Simulation summary

amorphous SiO2 with 4.1×10¹⁴ OH/cm², reaction Ru(PhEt)(Et-chd) → Ru(PhEt)* + Et-chd (Ru(PhEt)(Et-chd) = (1-ethyl-1,4-cyclohexadiene)(ethylbenzene)ruthenium) at a full inhibitor layer of (dimethylamino)trimethylsilane (bound by SiMe3(NMe2) + H* → SiC3H9* + C2H7N; 2.8 per nm²), in-plane cell area 1.45 nm² | rev-vdW-DF2//r2SCAN+rVV10 (remark: not checked against measurements; one patch of a glass that a learned potential made; other bonds change too; the slab has a lower form) | reaction energy including product desorption, relative to the separated reactants: 1.81 eV
gaseous TiEtCl, name: chloro(ethyl)titanium | ωB97M-V without VV10//ωB97X-D3(BJ) | total dipole moment: 4.37 D
Ruddlesden-Popper Sr3Ti2O7 with 4 Sr replaced by Ba per 2 formula units, lowest arrangement found, stress-free, space group Fmm2, the ideal Ruddlesden-Popper cell's axes a ≤ b | PBEsol on r2SCAN+rVV10 geometries (remark: not checked against measurements) | average Born effective charge of Ti along the a axis: 6.70 e | average Born dynamical charge of Ti along b: 6.70 e | mean titanium Born dynamical charge along c: 5.73 e | average Born effective charge of O along the a axis: -3.06 e | average Born dynamical charge of O along b: -3.06 e | mean oxygen Born dynamical charge along c: -2.82 e
Si(100)(2×1) with 0.5 ML OH and 0.5 ML H paired on each dimer, with OH confined to one side of the row, Si atom (in Cl2HSi; bonded to H and 2 Cl, and to O of the surface) of reacted SiHCl3 (split into Cl2H2OSi (with OH from the slab, with no bond to the surface) and Cl (on Si)), adsorption density 0.85 nm⁻² | HSE06 ΔSCF on r2SCAN+rVV10 geometries (remark: not checked against measurements; other products may be lower) | E_B(Si 2p3/2) − E_B(Si 2p3/2 of gaseous SiHCl3, site bonded to H and 3 Cl): -2.16 eV
vitreous Si3N4, reaction Si-N + NH3 → Si-NH2 + H-N of one molecule with one Si-N bond, one bond chosen as representative, 1.74 Å long, coordination 4 N at the attacked Si and 3 Si at the leaving N, angles to the bond at that N 109° and 130° | transition-state theory on r2SCAN+rVV10 (remark: not checked against measurements; a learned potential made the glass; other bonds change too; may be several orders of magnitude too high; the attacked bond doesn't fully break; a higher saddle may lie on the way; no tunnelling or back reaction) | log₁₀ of the pseudo-first-order rate constant per bond in s⁻¹, in equilibrium with gas at 1 bar and 25 °C: -41.6
gaseous IrCp(PH3)⁻, doublet, anion of: (cyclopentadienyl)(phosphine)iridium | ωB97X-D3(BJ) | energy of zero-point vibrations: 2.982 eV
the reaction TiCl4* → TiCl3* + Cl* on Si/Ti-terminated C54-TiSi2(131) (axes a < b < c) | r2SCAN+rVV10//rev-vdW-DF2 (remark: this method puts whole depositions too far uphill) | energy change of the surface reaction, each species adsorbed on its own: -1.05 eV
TaBr5 adsorbate on Al3Ta(110), Al-terminated | optB88-vdW//rev-vdW-DF2 (remark: the same calculation in rev-vdW-DF2 missed its lab check on binding energies) | adsorption Gibbs free energy ΔG_ads(T, p) at T = 200 °C and p = 10 Pa, harmonic approximation: -0.98 eV | adsorption Gibbs free energy ΔG_ads(T, p) at T = 300 °C and p = 10 Pa, harmonic approximation: -0.71 eV | adsorption Gibbs free energy ΔG_ads(T, p) at T = 400 °C and p = 10 Pa, harmonic approximation: -0.44 eV
the aqueous cleavage of the Ga-P bond of Ga(OH)2(H2O)-PH2 (a cluster model of GaP) by water (helped by NH3), 3 further explicit waters, etchant at 1 mol/L, hydrolysis | B3LYP-D4/C-PCM (remark: this method missed its lab check; the metal has fewer neighbors than in many solids, so may react far more easily than its film; the metal may hold too few waters; ωB97M-V's barriers on metals are below measured ones) | Gibbs free energy increase at 25 °C between the two points that define the ωB97M-V barrier: 71.0 kJ mol⁻¹
MoCl5 on an initially clean (110) surface of RuO2, coverage 0.85 per nm², reacted: split into MoCl3 (on O and Ru) and 2 × Cl (on Ru), 2 Mo-Cl bonds opened | rev-vdW-DF2 (remark: the same calculation in r2SCAN+rVV10 missed its lab check; other products may be lower) | energy of reactive adsorption from the gas phase, negative for exothermic adsorption: -4.10 eV
Si4O5N2/Si(001), Si atom (bonded to 1 F at 1.60 Å, 1 O at 1.62 Å and 2 N at 1.70 to 1.77 Å; bonded to the added F; 4.1 Å into the amorphous Si4O5N2 from the interface) at a Si dangling bond (backed by two N and one O) with added F (charge 0; 4.1 Å into the amorphous Si4O5N2 from the interface) in a stack | HSE06 (remark: one small model of the interface) | net charge on Si from ground-state IAO population analysis: 1.74 e
polar Pca2₁ phase of HfO2 with 12.5 cat.% Sc and compensating vacancies on 3.12% of O sites, zero external stress, random alloy modelled by one Hf28Sc4O62 SQS | r2SCAN+rVV10 | volume per cation: 33.08 Å^3 | mean anion polar displacement (fluorite reference): 0.244 angstrom